| compound | case | functional | remark | reaction energy per molecule relative to the uncoated surface and gas-phase molecules (negative = favorable) [eV] |
|---|---|---|---|---|
| clean wz-ZnO(10-10) surface | ordered monolayer of the carboxylic acid C13H10O2 (R-COOH → RCOO* + H*, R = biphenyl-4-yl, H* on a surface anion), 2.39 molecules per square nanometre, with 2 in the computational cell | BEEF-vdW on rev-vdW-DF2 geometries | not checked against measurements | -2.61 |